Computed values

Task: estimate the ωB97M-V/SMD//B3LYP-D4 result for the breaking of the Al-O bond in a cluster model of Al2O3, Al(OH)F(H2O)-OAl(OH)2(H2O), on reaction with HF2⁻ in the aqueous phase (3 additional explicit water molecules, 1 M etchant, pathway in which the metal first binds the incoming group) (remark: this method missed its lab check; the change with temperature is unreliable; the metal has fewer neighbors than in many solids, so may react far more easily than its film; the metal may hold too few waters; ωB97M-V's barriers on metals are below measured ones; forms with a further bridge, which can be much lower, were left out).
Answer: Gibbs energy barrier at 80 °C (largest rise from the reactants or any minimum reached first) 42.0 kJ/mol and log10 of the Eyring rate per bond in s⁻¹ (80 °C, 1 mol/L of etchant) 6.7

Q: What does ωB97M-V/SMD//B3LYP-D4 give for aqueous silicon–hydrogen bond oxidation in the Si(SiH3)3–H cluster model of Si with H2SO5 as the oxidizer (microsolvated by 3 additional waters, 1 M etchant with its components preassociated, oxidation in a single step) (remark: this method missed its lab check; the change with temperature is unreliable; B3LYP-D4 and ωB97M-V disagree, so the saddle may be misplaced; probably too high, as this functional overestimates saddles with a long O-O bond)?
A: The Gibbs energy barrier at 80 °C (largest rise from the reactants or any minimum reached first) is 148.7 kJ/mol, the log10 of the Eyring rate per bond in s⁻¹ (80 °C, 1 mol/L of preassociated etchant) is -9.1, the Gibbs energy barrier at 130 °C (largest rise from the reactants or any minimum reached first) is 157.0 kJ/mol and the log10 of the Eyring rate per bond in s⁻¹ (130 °C, 1 mol/L of preassociated etchant) is -7.4.

Task: estimate the ωB97M-V/SMD//B3LYP-D4 result for the aqueous cleavage of the B-O bond of B(OH)2-OSi(OH)3 (a cluster model of borosilicate glass) by HF with H3PO4 (1 M pre-complexed etchant, +3 explicit H2O, associative route) (remark: this method missed its lab check; the change with temperature is unreliable).
Answer: Gibbs energy barrier at 80 °C (largest rise from the reactants or any minimum reached first) 63.0 kJ/mol, log10 of the Eyring rate per bond in s⁻¹ (80 °C, 1 mol/L of preassociated etchant) 3.5, Gibbs energy barrier at 160 °C (largest rise from the reactants or any minimum reached first) 81.6 kJ/mol and log10 of the Eyring rate per bond in s⁻¹ (160 °C, 1 mol/L of preassociated etchant) 3.1

Task: estimate the ωB97M-V/SMD//B3LYP-D4 result for the aqueous cleavage of the Si-B bond of SiH2(OH)-BH3⁻ (a cluster model of boron-doped silicon) by HF (extra explicit H2O: 3, etchant: 1 mol/L, pathway: direct, no adduct) (remark: this method missed its lab check; the change with temperature is unreliable).
Answer: Gibbs energy barrier at 80 °C (largest rise from the reactants or any minimum reached first) 88.6 kJ/mol and log10 of the Eyring rate per bond in s⁻¹ (80 °C, 1 mol/L of etchant) -0.2

Q: What does ωB97M-V/SMD//B3LYP-D4 give for the aqueous cleavage of the Si-O bond of Si(OH)3-OSiH3 (a cluster model of SiO2) by F⁻ (3 further explicit waters, etchant at 1 mol/L, associative path) (remark: this method missed its lab check; the change with temperature is unreliable)?
A: The Gibbs energy barrier at 80 °C (largest rise from the reactants or any minimum reached first) is 69.4 kJ/mol and the log10 of the Eyring rate per bond in s⁻¹ (80 °C, 1 mol/L of etchant) is 2.6.

Q: What does ωB97M-V/SMD//B3LYP-D4 give for the breaking of the Ge-Si bond in a cluster model of SiGe, Ge(GeH3)(SiH3)(OH)-SiH3, on reaction with HF2⁻ in the aqueous phase (extra explicit H2O: 3, etchant: 1 mol/L, pathway: direct, no adduct) (remark: this method missed its lab check; the change with temperature is unreliable; rough, as its top isn't a saddle; ωB97M-V's barriers for Ge and SiGe are far above those from measured etch rates)?
A: The Gibbs energy barrier at 80 °C (largest rise from the reactants or any minimum reached first) is 153.6 kJ/mol and the log10 of the Eyring rate per bond in s⁻¹ (80 °C, 1 mol/L of etchant) is -9.8.

Q: What does ωB97M-V/SMD//B3LYP-D4 give for the aqueous oxidation of the Si-Si bond of SiH2-SiH2 in the ring SiH2(SiH2)3 (a cluster model of amorphous silicon) by HO2⁻ (3 extra explicit H2O, [etchant] = 1 M, multistep oxidation pathway) (remark: this method missed its lab check; the change with temperature is unreliable)?
A: The Gibbs energy barrier at 80 °C (largest rise from the reactants or any minimum reached first, even off the path) is 39.4 kJ/mol and the log10 of the Eyring rate per bond in s⁻¹ (80 °C, 1 mol/L of etchant) is 7.0.

Q: What does ωB97M-V/SMD//B3LYP-D4 give for the cleavage of the Si–N bond in the silicon nitride model cluster Si(NHSiH3)3-NH2 by aqueous HF2⁻ in the presence of NH4⁺ (1 M pre-complexed etchant, +3 explicit H2O, associative route) (remark: this method missed its lab check; the change with temperature is unreliable; ωB97M-V's Si-N barriers are far below those from measured etch rates)?
A: The Gibbs energy barrier at 80 °C (largest rise from the reactants or any minimum reached first) is 43.1 kJ/mol and the log10 of the Eyring rate per bond in s⁻¹ (80 °C, 1 mol/L of preassociated etchant) is 6.5.

Q: What does ωB97M-V/SMD//B3LYP-D4 give for the splitting of the Si–N linkage of Si(NH2)3-NH2 (a molecular model of silicon nitride) by a pair of HF molecules in aqueous media (1 M pre-complexed etchant, +3 explicit H2O, associative route) (remark: this method missed its lab check; the change with temperature is unreliable; ωB97M-V's Si-N barriers are far below those from measured etch rates)?
A: The Gibbs energy barrier at 80 °C (largest rise from the reactants or any minimum reached first) is 39.3 kJ/mol and the log10 of the Eyring rate per bond in s⁻¹ (80 °C, 1 mol/L of preassociated etchant) is 7.1.

Task: estimate the ωB97M-V/SMD//B3LYP-D4 result for Ge–H bond rupture by F⁻(aq) in the Ge model cluster Ge(GeH3)3–H (extra explicit H2O: 3, etchant: 1 mol/L, pathway: direct, no adduct) (remark: this method missed its lab check; the change with temperature is unreliable; ωB97M-V's barriers for Ge and SiGe are far above those from measured etch rates).
Answer: Gibbs energy barrier at 80 °C (largest rise from the reactants or any minimum reached first) 188.6 kJ/mol and log10 of the Eyring rate per bond in s⁻¹ (80 °C, 1 mol/L of etchant) -15.0

Task: estimate the ωB97M-V/SMD//B3LYP-D4 result for the aqueous cleavage of the Si-O bond of Si(OH)2-O in the ring Si(OH)2O(SiH2O) (a cluster model of strained SiO2) by F⁻ (explicit solvation by 3 further H2O, 1 mol dm⁻³ etchant, by an associative mechanism) (remark: this method missed its lab check; the change with temperature is unreliable).
Answer: Gibbs energy barrier at 80 °C (largest rise from the reactants or any minimum reached first) 34.7 kJ/mol and log10 of the Eyring rate per bond in s⁻¹ (80 °C, 1 mol/L of etchant) 7.7

Task: estimate the ωB97M-V/SMD//B3LYP-D4 result for Ge-Sn bond breaking by F⁻(aq) in GeSn modeled as a GeF3-SnH3 cluster (explicit solvation by 3 further H2O, 1 mol dm⁻³ etchant, by an associative mechanism) (remark: this method missed its lab check; the change with temperature is unreliable).
Answer: Gibbs energy barrier at 80 °C (largest rise from the reactants or any minimum reached first) 127.7 kJ/mol and log10 of the Eyring rate per bond in s⁻¹ (80 °C, 1 mol/L of etchant) -6.0

Task: estimate the ωB97M-V/SMD//B3LYP-D4 result for H3PO4-mediated Ge–S bond scission in the GeS2 model cluster GeH2(OH)-SGeH3 in water (extra explicit H2O: 3, etchant: 1 mol/L, pathway: direct, no adduct) (remark: this method missed its lab check; the change with temperature is unreliable).
Answer: Gibbs energy barrier at 80 °C (largest rise from the reactants or any minimum reached first) 97.5 kJ/mol, log10 of the Eyring rate per bond in s⁻¹ (80 °C, 1 mol/L of etchant) -1.6, Gibbs energy barrier at 160 °C (largest rise from the reactants or any minimum reached first) 113.9 kJ/mol and log10 of the Eyring rate per bond in s⁻¹ (160 °C, 1 mol/L of etchant) -0.8

Task: estimate the ωB97M-V/SMD//B3LYP-D4 result for the oxidation by aqueous H2O2 of the Si–Si bond in silicon modeled as a SiH(SiH3)2–SiH3 cluster (3 extra explicit H2O, [etchant] = 1 M, multistep oxidation pathway) (remark: this method missed its lab check; the change with temperature is unreliable).
Answer: Gibbs energy barrier at 80 °C (largest rise from the reactants or any minimum reached first) 143.4 kJ/mol and log10 of the Eyring rate per bond in s⁻¹ (80 °C, 1 mol/L of etchant) -8.3

Q: What does ωB97M-V/SMD//B3LYP-D4 give for the aqueous cleavage of the Si-O bond of Si(OH)3-OSiH3 (a cluster model of SiO2) by water (3 further explicit waters, in pure water, associative path) (remark: this method missed its lab check; the change with temperature is unreliable)?
A: The Gibbs energy barrier at 80 °C (largest rise from the reactants or any minimum reached first) is 96.6 kJ/mol, the log10 of the Eyring rate per bond in s⁻¹ (80 °C, in pure water) is -1.4, the Gibbs energy barrier at 160 °C (largest rise from the reactants or any minimum reached first) is 112.8 kJ/mol and the log10 of the Eyring rate per bond in s⁻¹ (160 °C, in pure water) is -0.6.

Task: estimate the ωB97M-V/SMD//B3LYP-D4 result for the aqueous cleavage of the Si-O bond of Si(OH)3-OSi(OH)3 (a cluster model of SiO2) by H2SO4 (3 further explicit waters, etchant at 1 mol/L, its parts already together, associative path) (remark: this method missed its lab check; the change with temperature is unreliable).
Answer: Gibbs energy barrier at 80 °C (largest rise from the reactants or any minimum reached first) 75.7 kJ/mol, log10 of the Eyring rate per bond in s⁻¹ (80 °C, 1 mol/L of preassociated etchant) 1.7, Gibbs energy barrier at 160 °C (largest rise from the reactants or any minimum reached first) 93.4 kJ/mol and log10 of the Eyring rate per bond in s⁻¹ (160 °C, 1 mol/L of preassociated etchant) 1.7

Task: estimate the ωB97M-V/SMD//B3LYP-D4 result for the aqueous cleavage of the Sn-N bond of Sn(OH)3-NHSn(OH)3 (a cluster model of the oxidised surface of a nitride of Sn) by HF2⁻ (3 further explicit waters, etchant at 1 mol/L, a path on which the metal first binds the new group) (remark: this method missed its lab check; the change with temperature is unreliable; the metal has fewer neighbors than in many solids, so may react far more easily than its film; the metal may hold too few waters; ωB97M-V's barriers on metals are below measured ones; forms with a further bridge, which can be much lower, were left out).
Answer: Gibbs energy barrier at 80 °C (largest rise from the reactants or any minimum reached first) 57.9 kJ/mol and log10 of the Eyring rate per bond in s⁻¹ (80 °C, 1 mol/L of etchant) 4.3

Task: estimate the ωB97M-V/SMD//B3LYP-D4 result for Ge-O bond breaking by F⁻(aq) in GeO2 modeled as a GeCl3-OGeH3 cluster (explicit solvation by 3 further H2O, 1 mol dm⁻³ etchant, by an associative mechanism) (remark: this method missed its lab check; the change with temperature is unreliable; rough, as its top isn't a saddle).
Answer: Gibbs energy barrier at 80 °C (largest rise from the reactants or any minimum reached first) 52.4 kJ/mol and log10 of the Eyring rate per bond in s⁻¹ (80 °C, 1 mol/L of etchant) 5.1

Task: estimate the ωB97M-V/SMD//B3LYP-D4 result for the combined attack of HF and H3O⁺ in aqueous solution that cleaves the Si–N bond at a SiF-NH vertex of the Si4(NH)6 cage (silicon nitride cluster model, H on the other vertices) (1 M pre-complexed etchant, +3 explicit H2O, associative route) (remark: this method missed its lab check; the change with temperature is unreliable; ωB97M-V's Si-N barriers are far below those from measured etch rates).
Answer: Gibbs energy barrier at 80 °C (largest rise from the reactants or any minimum reached first) 12.6 kJ/mol and log10 of the Eyring rate per bond in s⁻¹ (80 °C, 1 mol/L of preassociated etchant) 11.0

Q: What does ωB97M-V/SMD//B3LYP-D4 give for the aqueous cleavage of the Ge-O bond of GeCl(OH)2-OGeH3 (a cluster model of GeO2) by H3PO4 (3 further explicit waters, etchant at 1 mol/L, associative path) (remark: this method missed its lab check; the change with temperature is unreliable; rough, as its top isn't a saddle)?
A: The Gibbs energy barrier at 80 °C (largest rise from the reactants or any minimum reached first) is 55.4 kJ/mol, the log10 of the Eyring rate per bond in s⁻¹ (80 °C, 1 mol/L of etchant) is 4.7, the Gibbs energy barrier at 160 °C (largest rise from the reactants or any minimum reached first) is 74.2 kJ/mol and the log10 of the Eyring rate per bond in s⁻¹ (160 °C, 1 mol/L of etchant) is 4.0.

Q: What does ωB97M-V/SMD//B3LYP-D4 give for the aqueous cleavage of the Si-O bond of SiF3-OPO(OH)2 (a cluster model of phosphosilicate glass) by acid hydrolysis with H3O⁺ (3 further explicit waters, etchant at 1 mol/L, associative path) (remark: this method missed its lab check; the change with temperature is unreliable; probably too high, as the hydronium must stay beside the bond)?
A: The Gibbs energy barrier at 80 °C (largest rise from the reactants or any minimum reached first, even off the path) is 39.3 kJ/mol, the log10 of the Eyring rate per bond in s⁻¹ (80 °C, 1 mol/L of etchant) is 7.1, the Gibbs energy barrier at 160 °C (largest rise from the reactants or any minimum reached first, even off the path) is 57.3 kJ/mol and the log10 of the Eyring rate per bond in s⁻¹ (160 °C, 1 mol/L of etchant) is 6.0.

Q: What does ωB97M-V/SMD//B3LYP-D4 give for Si nitride Si-N bond cleavage by HF + H3O⁺ (Si(NH2)(OH)2-NH2 cluster, water as solvent) (1 M pre-complexed etchant, +3 explicit H2O, associative route) (remark: this method missed its lab check; the change with temperature is unreliable; ωB97M-V's Si-N barriers are far below those from measured etch rates)?
A: The Gibbs energy barrier at 80 °C (largest rise from the reactants or any minimum reached first) is 47.3 kJ/mol and the log10 of the Eyring rate per bond in s⁻¹ (80 °C, 1 mol/L of preassociated etchant) is 5.9.

Task: estimate the ωB97M-V/SMD//B3LYP-D4 result for HF2⁻-mediated Ge–O cleavage of Ge(OH)3-OSiH3, a cluster model of oxidized SiGe, in aqueous solution (explicit solvation by 3 further H2O, 1 mol dm⁻³ etchant, by an associative mechanism) (remark: this method missed its lab check; the change with temperature is unreliable).
Answer: Gibbs energy barrier at 80 °C (largest rise from the reactants or any minimum reached first) 44.6 kJ/mol and log10 of the Eyring rate per bond in s⁻¹ (80 °C, 1 mol/L of etchant) 6.3

Task: estimate the ωB97M-V/SMD//B3LYP-D4 result for the aqueous cleavage of the Si-C bond of Si(OH)3-CH2NH2 (a cluster model of a low-k film, as made or after a plasma) by HF2⁻ (explicit solvation by 3 further H2O, 1 mol dm⁻³ etchant, by an associative mechanism) (remark: this method missed its lab check; the change with temperature is unreliable; B3LYP-D4 and ωB97M-V disagree, so the saddle may be misplaced).
Answer: Gibbs energy barrier at 80 °C (largest rise from the reactants or any minimum reached first) 104.7 kJ/mol and log10 of the Eyring rate per bond in s⁻¹ (80 °C, 1 mol/L of etchant) -2.6